Computed values

nitrogen at the Σ5 (210)[001] symmetric tilt grain boundary in fcc iridium (solute coverage of one atom per 0.83 nm²) was studied in r2SCAN meta-GGA (remark: this method missed its lab check), where its segregation energy from an interstitial site in bulk Ir (negative if bound) (most stable site) equals -1.22 eV.